Compound; Symmetry; System; Theory; Remark; Result
AsGa4P3; No. 38; neutral Ga vacancy (V_Ga) (next to 4 P), 32-atom cell; PBEsol0; -; "computed HOMO-LUMO energy gap ΔE_HL 0.000 eV; largest on-site spin moment 0.184 μ_B"
GaSb; P3m1; Si substituting for Ga, 1 in 18; PBE; -; computed HOMO-LUMO energy gap ΔE_HL 0.000 eV
GeO8Si3; No. 12; O-site N (N_O) (site 2 of 3), 6.25% N; HSE06@PBE; -; "computed HOMO-LUMO energy gap ΔE_HL 2.927 eV; net magnetic moment of the simulation cell (spin only) 1 μ_B; largest on-site spin moment 0.292 μ_B"
cubic CdSe; No. 216; Cd-site Ag (Ag_Cd), 1 in 16; PBE; -; computed HOMO-LUMO energy gap ΔE_HL 0.000 eV
AlAs3GaIn2Sb; No. 6; Al-site Fe (Fe_Al), 1 in 4; PBEsol; doubtful: the moment doesn't fit the electron count, so bands are partly filled on this k-mesh; computed HOMO-LUMO energy gap ΔE_HL 0.000 eV
Sn3N4; P31c; Ga substituting for Sn (site 1 of 2), 1 in 12; HSE06; -; "computed HOMO-LUMO energy gap ΔE_HL 0.000 eV; largest on-site spin moment 0.287 μ_B"
Cd3Hg3SSe5; No. 156; Se-site Br (Br_Se) (site 3 of 5), 1 in 15; PBEsol; -; computed HOMO-LUMO energy gap ΔE_HL 0.000 eV
thortveitite-type In2O7Si2; -; neutral Si vacancy (V_Si), 33-atom cell; HSE06@PBE; -; "computed HOMO-LUMO energy gap ΔE_HL 1.978 eV; net magnetic moment of the simulation cell (spin only) 4 μ_B; largest on-site spin moment 0.618 μ_B"
MoO4W; No. 187; neutral W vacancy (V_W), 24-atom cell; PBE+D3(BJ); -; "computed HOMO-LUMO energy gap ΔE_HL 0.000 eV; computed largest gap near E_F 0.360 eV"
F4MnNi; No. 65; neutral Mn-on-Ni antisite (Mn_Ni), 24-atom cell; HSE06; -; "computed HOMO-LUMO energy gap ΔE_HL 4.281 eV; net magnetic moment of the simulation cell (spin only) 9 μ_B; largest on-site spin moment 4.193 μ_B"
Ga2Th; No. 141; under +1.6% of biaxial strain in the (001) plane; HSE03; -; computed HOMO-LUMO energy gap ΔE_HL 0.000 eV
MnNi2O6Ti; No. 146; Ni-site Co (Co_Ni) (site 1 of 2), 1 in 8; PBEsol; -; computed HOMO-LUMO energy gap ΔE_HL 0.019 eV
S6Ti2Zr; No. 164; -; GFN1-xTB (tight binding); doubtful: it relaxed to a cell whose proportions differ from the given one's by over 8%; computed HOMO-LUMO energy gap ΔE_HL 0.000 eV
S7SeSn4; No. 6; neutral Sn self-interstitial (Sn_i), 24-atom cell; r²SCAN+D3(BJ); -; computed HOMO-LUMO energy gap ΔE_HL 0.000 eV
N8Si3Sn3; No. 174; neutral N vacancy (V_N) (next to 2 Si), 28-atom cell; PBEsol; -; computed HOMO-LUMO energy gap ΔE_HL 0.000 eV
MoS4W; No. 187; W-site vanadium, 1 in 4; LDA; -; computed HOMO-LUMO energy gap ΔE_HL 0.000 eV